Calculated properties

Q: What does PBEsol on r2SCAN geometries give for dissolved Ru in Ta4N3 (space group I4/mmm) (an ordered alloy, rich limits set by the pure elements or spontaneous vacancies, ignoring other compounds) (remark: the same calculation in r2SCAN missed its lab check)?
A: The equilibrium activation energy of diffusion by Ta vacancies, from its most stable site (Ta-rich) is 4.71 eV and the equilibrium activation energy of diffusion by Ta vacancies, from its most stable site (N-rich) is 3.70 eV.

Task: estimate the PBEsol on r2SCAN geometries result for Si in solid solution in Ta$_{2}$N (ditantalum nitride) (space group P-31m) (rich limits set by the pure elements or spontaneous vacancies, ignoring other compounds) (remark: the same calculation in r2SCAN missed its lab check).
Answer: equilibrium activation energy of diffusion by Ta vacancies, from its most stable site (Ta-rich) 5.96 eV and equilibrium activation energy of diffusion by Ta vacancies, from its most stable site (N-rich) 3.72 eV

Q: What does RPBE on r2SCAN geometries give for Si in solid solution in Ta$_{2}$C (tantalum hemicarbide) (space group P-3m1) (rich limits set by the pure elements or spontaneous vacancies, ignoring other compounds) (remark: the same calculation in r2SCAN missed its lab check)?
A: The equilibrium activation energy of diffusion by Ta vacancies, from its most stable site (Ta-rich) is 8.62 eV and the equilibrium activation energy of diffusion by Ta vacancies, from its most stable site (C-rich) is 6.67 eV.

Task: estimate the RPBE on r2SCAN geometries result for Co in solid solution in TaN (tantalum mononitride) (space group P-6m2) (rich limits set by the pure elements or spontaneous vacancies, ignoring other compounds) (remark: the same calculation in r2SCAN missed its lab check).
Answer: equilibrium activation energy of diffusion by Ta vacancies, from its most stable site (Ta-rich) 5.33 eV and equilibrium activation energy of diffusion by Ta vacancies, from its most stable site (N-rich) 3.44 eV